non-crystalline In-Ga oxide of metal composition In:Ga = 2:1, In atom (bonded to 5 O at 2.08 to 2.33 Å), defect-free, quenched sample 1 by LAK on r²SCAN geometries (remark: such values missed their lab check, which had only other elements; a learned potential made the glass) -> C_Q(¹¹⁵In) -217 MHz
a-InGaZnO4 obtained at a quenching rate of 270 K ps⁻¹, In atom (bonded to 6 O; 2.84 Å from the defect) at interstitial H (charge +1; as a hydroxyl; nearest metals Zn at 2.5 Å, In at 2.8 Å, In at 2.8 Å, Ga at 3.0 Å and In at 3.1 Å) by r²SCAN (remark: such values missed their lab check, which had only other elements; a learned potential made the glass; the sign means little, as η is near 1) -> C_Q(¹¹⁵In) -120 MHz, η_Q 0.99
amorphous In-Ga-Zn oxide (In:Ga:Zn = 2:1:1), In atom (bonded to 6 O; 3.75 Å from the defect) at an O vacancy holding one H (charge -1; as H on metal; the missing O was bonded to 3 In and 1 Zn; nearest metals Ga at 1.6 Å, In at 1.7 Å, In at 2.4 Å, Zn at 3.0 Å and In at 3.6 Å) by HSE06 on r²SCAN geometries (remark: such values missed their lab check, which had only other elements; a learned potential made the glass; metals trap two of the electrons, and in HSE06 such forms are almost never as stable as charge +1; the sign means little, as η is near 1) -> C_Q(¹¹⁵In) 148 MHz
In2O3 (amorphous), In atom (with a share of the trapped electrons; neighbours O at 2.10, 2.16, 2.25 and 2.43 Å; nearest metal In at 2.86 Å; 1.75 Å from the defect) at an O vacancy (charge 0; the missing O was bonded to 3 In; nearest metals In at 1.8 Å, In at 1.8 Å, In at 2.5 Å, In at 3.4 Å and In at 3.7 Å) by LAK on r²SCAN geometries (remark: such values missed their lab check, which had only other elements; a learned potential made the glass) -> C_Q(¹¹⁵In) -257 MHz, η_Q 0.61
amorphous phase of In-Ga-Zn-O with 5:1:6 cation stoichiometry, In atom (bonded to 5 O; 2.86 Å from the defect) at interstitial H (charge -1; as a hydroxyl; nearest metals Zn at 2.4 Å, In at 2.6 Å, In at 2.8 Å, In at 2.9 Å and In at 3.1 Å) by HSE06 on r²SCAN geometries (remark: such values missed their lab check, which had only other elements; a learned potential made the glass; metals trap two of the electrons, and in HSE06 such forms are almost never as stable as charge +1; includes a lasting rearrangement of the glass) -> C_Q(¹¹⁵In) 270 MHz
amorphous In-Zn oxide (In:Zn = 1:1), In atom (bonded to 6 O at 2.09 to 2.32 Å), defect-free, quenched sample 4 by r²SCAN (remark: such values missed their lab check, which had only other elements; a learned potential made the glass) -> C_Q(¹¹⁵In) -127 MHz, η_Q 0.27
amorphous phase of In-Ga-Zn-O with 3:1:1 cation stoichiometry, In atom (bonded to 6 O; 3.73 Å from the defect) at an O vacancy (charge 0; the missing O was bonded to 2 In and 2 Zn; nearest metals In at 1.8 Å, Zn at 2.0 Å, Zn at 2.1 Å, In at 2.4 Å and Zn at 3.2 Å) by HSE06 on r²SCAN geometries (remark: such values missed their lab check, which had only other elements; a learned potential made the glass) -> C_Q(¹¹⁵In) -281 MHz
amorphous phase of In-Ga-Zn-O with 10:1:1 cation stoichiometry, In atom (bonded to 5 O; 3.53 Å from the defect) at an O vacancy (charge 0; the missing O was bonded to 3 In; nearest metals In at 1.5 Å, In at 1.9 Å, In at 2.6 Å, In at 3.0 Å and In at 3.5 Å) by HSE06 on r²SCAN geometries (remark: such values missed their lab check, which had only other elements; a learned potential made the glass) -> C_Q(¹¹⁵In) -285 MHz
amorphous In-Ga-Zn oxide (In:Ga:Zn = 3:2:1), In atom (bonded to 5 O; 3.87 Å from the defect) at an O vacancy (charge 0; the missing O was bonded to 2 In and 1 Ga; nearest metals In at 1.7 Å, In at 1.8 Å, Ga at 2.4 Å, In at 3.0 Å and Ga at 3.4 Å) by HSE06 on r²SCAN geometries (remark: such values missed their lab check, which had only other elements; a learned potential made the glass) -> C_Q(¹¹⁵In) 176 MHz
non-crystalline In-Zn oxide of metal composition In:Zn = 2:1, In atom (bonded to 6 O; 3.87 Å from the defect) at an O vacancy holding one H (charge -1; as H on metal; the missing O was bonded to 3 In and 1 Zn; nearest metals Zn at 1.8 Å, In at 1.8 Å, In at 2.2 Å, Zn at 2.9 Å and In at 3.2 Å) by r²SCAN (remark: such values missed their lab check, which had only other elements; a learned potential made the glass; it may ionize in a larger cell; metals trap two of the electrons, and in HSE06 such forms are almost never as stable as charge +1) -> C_Q(¹¹⁵In) 230 MHz, η_Q 0.62
amorphous phase of In-Ga-Zn-O with 2:1:3 cation stoichiometry, In atom (with a share of the trapped electrons; neighbours O at 2.19, 2.31, 2.38 and 2.46 Å; nearest metal Zn at 3.14 Å; 3.68 Å from the defect) at interstitial H (charge -1; as a hydroxyl; nearest metals In at 2.5 Å, Zn at 2.7 Å, In at 2.8 Å, In at 2.8 Å and In at 3.1 Å) by HSE06 on r²SCAN geometries (remark: such values missed their lab check, which had only other elements; a learned potential made the glass; it may ionize in a larger cell; metals trap two of the electrons, and in HSE06 such forms are almost never as stable as charge +1; includes a lasting rearrangement of the glass) -> C_Q(¹¹⁵In) -172 MHz, η_Q 0.80
amorphous phase of In-Ga-Zn-O with 5:1:3 cation stoichiometry, In atom (bonded to 6 O; 3.21 Å from the defect) at interstitial H (charge +1; as a hydroxyl; nearest metals Zn at 2.3 Å, In at 2.6 Å, In at 2.7 Å, In at 2.8 Å and In at 2.9 Å) by LAK on r²SCAN geometries (remark: such values missed their lab check, which had only other elements; a learned potential made the glass) -> C_Q(¹¹⁵In) 223 MHz
amorphous In-Ga-Zn oxide (In:Ga:Zn = 4:2:3), In atom (neighbours O at 2.05, 2.05, 2.06 and 2.16 Å; nearest metal Zn at 3.24 Å; 3.5 Å from the defect) at an O vacancy (charge +2; the missing O was bonded to 2 In, 1 Ga and 1 Zn; nearest metals Zn at 2.0 Å, In at 2.2 Å, Ga at 2.3 Å, In at 2.6 Å and Zn at 3.1 Å) by r²SCAN (remark: such values missed their lab check, which had only other elements; a learned potential made the glass; the sign means little, as η is near 1) -> C_Q(¹¹⁵In) -198 MHz, η_Q 0.95
amorphous In-Ga-Zn oxide (In:Ga:Zn = 2:2:1), In atom (bonded to 6 O at 2.13 to 2.51 Å), defect-free, quenched sample 8 by LAK on r²SCAN geometries (remark: such values missed their lab check, which had only other elements; a learned potential made the glass) -> C_Q(¹¹⁵In) -137 MHz
amorphous phase of In-Ga-Zn-O with 1:2:1 cation stoichiometry, In atom (bonded to 5 O; 3.86 Å from the defect) at an O vacancy holding one H (charge -1; as H on metal; the missing O was bonded to 1 In, 1 Ga and 1 Zn; nearest metals In at 2.0 Å, Zn at 2.1 Å, Ga at 2.6 Å, Ga at 3.2 Å and Zn at 3.5 Å) by LAK on r²SCAN geometries (remark: such values missed their lab check, which had only other elements; a learned potential made the glass; metals trap two of the electrons, and in HSE06 such forms are almost never as stable as charge +1; includes a lasting rearrangement of the glass; the sign means little, as η is near 1) -> C_Q(¹¹⁵In) 236 MHz
amorphous In-Ga oxide (In:Ga = 3:1), In atom (neighbours O at 2.04, 2.13, 2.13, 2.16 and 2.20 Å; nearest metal Ga at 3.20 Å; 3.71 Å from the defect) at interstitial H (charge +1; as a hydroxyl; nearest metals In at 2.6 Å, In at 2.7 Å, In at 2.8 Å, Ga at 2.9 Å and In at 3.5 Å) by HSE06 on r²SCAN geometries (remark: such values missed their lab check, which had only other elements; a learned potential made the glass) -> C_Q(¹¹⁵In) 60 MHz, η_Q 0.64
amorphous In-Ga-Zn oxide (In:Ga:Zn = 2:1:2), In atom (bonded to 5 O and 1 H; to 6 O without the defect; 2.12 Å from the defect) at an O vacancy holding one H (charge +1; as H on metal; the missing O was bonded to 3 In and 1 Ga; nearest metals Ga at 1.9 Å, In at 2.2 Å, In at 2.4 Å, In at 2.5 Å and Ga at 3.4 Å) by r²SCAN (remark: such values missed their lab check, which had only other elements; a learned potential made the glass) -> C_Q(¹¹⁵In) -186 MHz, η_Q 0.63
amorphous phase of In-Ga-Zn-O with 3:1:2 cation stoichiometry, In atom (bonded to 5 O; to 4 O without the defect; 3.99 Å from the defect) at an O vacancy holding one H (charge -1; as H on metal; the missing O was bonded to 3 In and 1 Zn; nearest metals Zn at 1.7 Å, In at 2.1 Å, In at 2.4 Å, In at 2.5 Å and In at 3.5 Å) by r²SCAN (remark: such values missed their lab check, which had only other elements; a learned potential made the glass; it may ionize in a larger cell; metals trap two of the electrons, and in HSE06 such forms are almost never as stable as charge +1) -> C_Q(¹¹⁵In) -207 MHz, η_Q 0.51
amorphous phase of In-Ga-Zn-O with 1:1:4 cation stoichiometry, In atom (bonded to 5 O at 2.07 to 2.22 Å), defect-free, quenched sample 2 by HSE06 on r²SCAN geometries (remark: such values missed their lab check, which had only other elements; a learned potential made the glass) -> C_Q(¹¹⁵In) 208 MHz
amorphous phase of In-Ga-Zn-O with 4:1:1 cation stoichiometry, In atom (bonded to 6 O; 3.87 Å from the defect) at an O vacancy (charge 0; the missing O was bonded to 3 In; nearest metals In at 1.5 Å, In at 1.9 Å, In at 2.9 Å, In at 3.5 Å and In at 3.7 Å) by r²SCAN (remark: such values missed their lab check, which had only other elements; a learned potential made the glass; the structure isn't a minimum in HSE06) -> C_Q(¹¹⁵In) 133 MHz, η_Q 0.67
non-crystalline In-Zn oxide of metal composition In:Zn = 1:3, In atom (bonded to 4 O; to 5 O without the defect; 2.62 Å from the defect) at an O vacancy (charge +2; the missing O was bonded to 4 In; nearest metals In at 2.2 Å, In at 2.5 Å, In at 2.6 Å, In at 2.6 Å and Zn at 2.9 Å) by r²SCAN (remark: such values missed their lab check, which had only other elements; a learned potential made the glass) -> C_Q(¹¹⁵In) 375 MHz, η_Q 0.32